DD-RSH-CAM predicts that Cu<sub>Ga</sub> in cubic GaAs (remark: further charges may be stable) has a trap level E<sub>t</sub> − E<sub>v</sub> (2−/−) of 0.86 eV and a trap depth E<sub>c</sub> − E<sub>t</sub> (2−/−) of 0.67 eV. Experimentally, GaAs (F-43m) has a defect level above the valence band of 0.47 eV (for Cu, acceptor, second ionization level (E2)) and a defect level above the valence band of 0.156 eV (for Cu, acceptor, Ga site, described as doubly ionized acceptor).

r2SCAN+U+rVV10 gives the (10-1) surface of CsTi2Cl7 (P21/m) (ending in Cl over 2 Cl) an on-site magnetic moment μ of the outermost Ti atoms of 0.79 μ_B.

r2SCAN+U gives the (01-1) facet of triclinic Co<sub>2</sub>B<sub>2</sub>O<sub>5</sub> (P-1) (top layer O, then Co, from the bulk band edges) an IP of 6.45 eV.

r2SCAN with HSE06 band edges gives Mg<sub>La</sub> in triclinic W<sub>2</sub>La<sub>2</sub>O<sub>9</sub> (site 2i at 0.34 0.85 0.74) (remark: further charges may be stable) a trap level E<sub>t</sub> − E<sub>v</sub> (+/3+) of 0.89 eV, a trap depth E<sub>c</sub> − E<sub>t</sub> (+/3+) of 3.60 eV, a trap level E<sub>t</sub> − E<sub>v</sub> (−/0) of 1.22 eV and a trap depth E<sub>c</sub> − E<sub>t</sub> (−/0) of 3.27 eV.

r²SCAN gives the (100) facet of triclinic Zr<sub>23</sub>S<sub>32</sub> (P1) (top layer ZrS<sub>2</sub> (out of Zr<sub>5</sub>S<sub>8</sub>), then Zr, Zr<sub>4</sub>S<sub>7</sub> (out of Zr<sub>4</sub>S<sub>8</sub>) and Zr<sub>6</sub>S<sub>8</sub>) a work function φ of 4.25 eV.

r²SCAN predicts that the (131) surface of YGe3 (Cmcm) (ending in 2 Ge over Ge) has a Ge surface-atom displacement along the outward normal, referenced to the slab center of -0.17 Å.

r²SCAN gives neutral V<sub>Sb</sub> in tetragonal NbSiSb (P4/nmm) (Sb-rich) an E<sub>f</sub> (unrelaxed) of 3.01 eV and a ΔM<sub>tot</sub> of 0.0 μ_B.

r2SCAN with HSE06 band edges gives Al<sub>Ti</sub> in trigonal SnTi<sub>2</sub>O<sub>6</sub> (P-31m) (in the growth that favours it most) (remark: further charges may be stable) a defect formation energy ΔH<sub>D</sub>,q (q = 0, E<sub>F</sub> = E<sub>V</sub>) of 1.51 eV and a defect formation energy ΔH<sub>D</sub>,q (q = -1, E<sub>F</sub> = E<sub>V</sub>) of 2.36 eV.

r²SCAN gives the (001) surface of Mg6Sn2Ge (Immm) (ending in Mg2Sn over Mg2Ge, from the bulk band edges) an IP of 4.04 eV.

r2SCAN with HSE06 band edges predicts that Li<sub>Sr</sub> in trigonal MgSr<sub>2</sub>BaSi<sub>2</sub>O<sub>8</sub> (P-3m1) (remark: further charges may be stable) has a no. of unpaired electrons for defect charge 0 of 1 and a no. of unpaired electrons for defect charge -1 of 0.00.

r2SCAN+rVV10 with HSE06 band edges gives Nb<sub>Cu</sub> in tetragonal NbCu<sub>2</sub>AgSe<sub>4</sub> (P-42m) (in the growth that favours it most) a defect formation energy ΔH<sub>D</sub>,q (q = +2, E<sub>F</sub> = E<sub>V</sub>) of 2.19 eV, a defect formation energy ΔH<sub>D</sub>,q (q = +1, E<sub>F</sub> = E<sub>V</sub>) of 2.21 eV, a defect formation energy ΔH<sub>D</sub>,q (q = 0, E<sub>F</sub> = E<sub>V</sub>) of 3.11 eV and a defect formation energy ΔH<sub>D</sub>,q (q = -1, E<sub>F</sub> = E<sub>V</sub>) of 4.84 eV.

r²SCAN gives the (10-10) facet of trigonal TiLa<sub>6</sub>Ge<sub>2</sub>S<sub>14</sub> (P3) (top layer S, then S and La) a mean specific surface energy of 0.66 J/m2 and a tensile surface stress averaged over both faces and all in-plane directions of 0.9 N/m.